HSE06 hybrid DFT gives Ba₂Zn₃CdO₆ in C2, #5 a formation energy of -1.78 eV/atom.
PET-OMAD-S (machine-learned potential) predicts that HgZn₄SeTe₄ in Cm, #8 has a formation energy of -0.38 eV/atom.
r²SCAN+rVV10 gives ScZn2SbS3O3 in P1 a formation energy of -1.50 eV/atom.
rVV10 gives AgLaPt in P4/nmm, #129 a formation energy of -0.83 eV/atom.
GGA-PBEsol predicts that Ir2PdIn2Ga in I4mm has a formation energy of -0.27 eV/atom.
SevenNet-l3i5 (machine-learned potential) gives ScGa₃O₆ in P-6m2, #187 a formation energy of -2.10 eV/atom.
HSE06 hybrid DFT gives Au₃AgNi₂ in P4/mmm, #123 (remark: doubtful: the cell isn't fully relaxed) a formation energy of -0.05 eV/atom.
PBEsol+D3(BJ) gives RbSbTe₂ in R3m, #160 (remark: doubtful: it includes the strain energy of another functional's geometry) a formation energy of -0.46 eV/atom.